CGe₃Si₄ (P3m1) was studied in SevenNet-l3i5 (machine-learned potential) (remark: doubtful: the cell and its end members may not have kept one structure), where its mixing energy relative to SiC and SiGe in the P63mc structure equals 294.8 meV per atom. Within PET-MAD-S 1.6 (machine-learned potential), Si₃Ti₃W₂ (P6₃/mcm) is found to have an elastic constant C44 of 79.48 GPa, an ω_max(Γ) of the simulation cell of 453.6 1/cm, a Voigt-Reuss-Hill Poisson ratio ν_VRH of 0.262, a polycrystalline longitudinal sound velocity of 6.257 km s⁻¹, a transverse wave speed cT in a polycrystalline solid of 3.553 km s⁻¹ and a Debye temperature from elastic constants of 475.8 K. Co4HfZrSi4 (P4/mmm) was studied in PET-OMat-S (machine-learned potential), where its formation enthalpy equals -0.78 eV/atom. Within bond-order (force field), Cd₄Se₃Te (P4̄3m) is found to have an ω_max(Γ) of the simulation cell of 223.2 1/cm and a mixing energy relative to CdTe and CdSe in the F4̄3m structure of 4.681 meV per atom. Within DFT-PBE, the As_Se defect (next to 1 Mo and 2 Ta) in a sheet of MoSe₄Ta (1 in 24) is found to have a density of electronic states g(E) within roughly 0.4 eV on either side of the Fermi level of 0.516 states/eV per atom. Al₃AsP₂ (Pmn2₁) was studied in RPBE (remark: doubtful), where its average electron effective mass equals 0.33 m_0. The S_Se defect in a sheet of Sb₂SeTe₂ (1 in 7) was studied in DFT-PBE (remark: doubtful), where its CBM depth below vacuum equals 4.23 eV. Within DFT-r2SCAN, the In_Ga[0] defect in As₂GaIn₂N (P3m1) (24-atom cell) is found to have a density of electronic states g(E) within roughly 0.4 eV on either side of the Fermi level of 0.085 states/eV per atom. A sheet of In2GaSe3 (Cm) (2 layers) was studied in HSE06@PBE, where its calculated minimum vertical band gap equals 1.796 eV. A (101̄0)-oriented surface of Al₅GaN₆ (P31m) (4.7 Å film) was studied in DFT (LDA) (remark: doubtful: it includes the strain energy of another functional's geometry), where its surface formation energy equals 2.82 J m⁻². A (110)-oriented surface of NbRh (P4/mmm) (8.0 Å film) was studied in optB88-vdW (remark: doubtful: it includes the strain energy of another functional's geometry), where its surface formation energy equals 2.63 J m⁻². CO₄Si (I4₁md) was studied in DFT-r2SCAN, where its unit-cell parameter a equals 5.486 Å and its lattice constant c equals 7.543 Å. In the lab, Ge3N4 (phase not stated) shows a formation enthalpy of -15.1 kcal/mol (298 K). Within DFT-PBE, phenacite-type Ge₃N₄ (remark: doubtful: it includes the strain energy of another functional's geometry) is found to have a formation enthalpy of 0.03 eV/atom. Within DFT-PBE, the Hf_Zr defect in O₂Zr (Pnma) (1 in 8) is found to have a unit-cell parameter a of 6.520 Å, a b-axis length of 4.035 Å, a lattice constant c of 9.766 Å, an average distance from the dopant site to its 5 nearest neighbors of 2.034 Å and a change in average atomic volume of -0.374 %. Within revPBE+D3(BJ), a sheet of GeSe₄Sn (P2/m) (2 layers) (remark: doubtful: so small a gap may close between the k-points) is found to have a calculated band gap of 0.07 eV. A (101)-oriented surface of L10 FeNi (8.2 Å film) was studied in DFT-PBE, where its magnetic moment equals 1.69 μB per atom. HfN₄Zr₃ (I4/mmm) was studied in DFT-PBE, where its unit-cell parameter a equals 4.582 Å and its lattice constant c equals 9.159 Å. The P_S defect in MoNbS₂Se₂ (P6̄m2) (1 in 8) was studied in DFT (LDA) (remark: doubtful), where its density of electronic states g(E) within roughly 0.4 eV on either side of the Fermi level equals 0.413 states/eV per atom. Measurements on ZnSiP2 (I-42d) find a density of 3.39 g/cm³ (X-ray). Within DFT-PBEsol, ZnSiP2 (R3m) is found to have a unit-cell parameter a of 3.775 Å, a lattice constant c of 18.40 Å, a density of 3.409 g/cm3, a mean nearest-neighbour (NN) spacing of 2.248 Å and a minimum distance between any two atoms of 2.177 Å. Within DFT-PBEsol, a (0001)-oriented surface of D019 SnTi₃ (P6₃/mmc) (7.0 Å film) is found to have a surface formation energy of 1.83 J m⁻². Within RPBE, the Vac_Ba[0] defect in Ba₂O₆PbTi (Cm) (30-atom cell) is found to have a maximum site-projected spin moment of 0.163 μB. The Al_Zn defect in InO₄ScZn (R3m) (1 in 4) was studied in DFT (LDA) (remark: doubtful), where its total magnetic moment per cell equals 0.000 μB and its maximum site-projected spin moment equals 0.000 μB. A sheet of IrBr3 (C2/m) (1 layer) was studied in HSE06@PBE, where its ionization potential (IP) equals 6.59 eV. Within LAK, a (001) film of NSc (about 11 Å thick, with In for the outermost Sc) is found to have a calculated minimum vertical band gap of 0.990 eV. A sheet of AsClFe₂ was studied in DFT-HSE06 (remark: doubtful: this k-mesh is coarse for a metal), where its work function Φ equals 5.20 eV. S substituting for Cl (next to 2 Ti) in a sheet of ZnTiO2Cl2 (1 in 8) was studied in DFT-PBE (remark: doubtful), where its ionization potential (IP) equals 7.51 eV. GaN₄Sc₃ (Pm3̄m) was studied in PBE0, where its calculated band gap equals 1.13 eV. The (100) surface of α-ZrSi (Pnma) (10.4 Å film) was studied in DFT-r2SCAN, where its density of electronic states g(E) within roughly 0.2 eV on either side of the Fermi level equals 0.499 states/eV per atom. A (101̄0)-oriented surface of AlCu₂InO₄ (P3̄m1) (8.1 Å film) was studied in PBE+U+D3(BJ), where its CBM depth below vacuum equals 4.57 eV. Within DFT-r2SCAN, the Hᵢ[0] defect in Al₂GaN₄Sc (Pm) (under +3% of biaxial strain in the (010) plane ({11-20} on the underlying hexagonal axes), 32-atom cell) is found to have a total magnetic moment per cell of 1 μB and a maximum site-projected spin moment of 0.387 μB. Within rev-vdW-DF2, a sheet of CoSnCl6 (R3) (2 layers) is found to have an energy of cleavage of 0.21 J m⁻². Within rSCAN, a (112̄0)-oriented surface of Al₂NP (P3m1) (8.6 Å film) is found to have an ionization potential (IP) of 5.28 eV.